HSE06 gives Sn4ZnTe5 [I4, No. 79] a V/N of 31 Å³ per atom.
PBEsol predicts that TiNiGe [P4/nmm] has a bulk elastic modulus of 165 GPa.
r²SCAN+D3(BJ) gives Cd2Mg2SSe3 [P3m1, No. 156] a heat of formation of -1.1 eV per atom.
OFR2 predicts that ZrCuGe2 [P4/nmm, No. 129] has a calculated bandgap energy of 0.0 eV.
LDA predicts that Ga4NP2Bi [R3m] (remark: doubtful: it includes the strain energy of another functional's geometry) has a heat of formation of -0.1 eV per atom.
r²SCAN+rVV10 predicts that 2H-tungsten(IV) sulfide [P63/mmc, No. 194] (uniaxially strained by -3% along [1-100]) has a strain energy per atom of 13.17 meV/atom and an applied uniaxial stress (σ > 0 for tension) of -7.805 GPa.
LDA predicts that Zn2SiGeSe6 [R3, No. 146] (remark: without LO-TO splitting) has a highest optical phonon frequency at Γ of 369 cm-1.
rev-vdW-DF2 gives ZnAt2 [I-42d, No. 122] a m_h* (harmonic average over directions) of 0.420 m_e.
HSE06 predicts that CuGeSb [P213] has a V/N of 20 Å³ per atom.
LDA (VWN) gives χ-WCo3 a density of states within about 0.2 eV of the Fermi energy of 0.896 states/eV per atom, an electron spin polarization in an energy window around E_F of -1.01 % and a maximum local spin moment of 0.250 μB.
DD-RSH-CAM gives orthorhombic bismuth metasilicate [Cmc21, No. 36] a calculated bandgap energy of 4.9 eV.
r2SCAN gives B2PSb [R3m, No. 160] (+4.5% isotropic strain within the (0001) plane) a strain perpendicular to the (0001) plane of -0.967 %.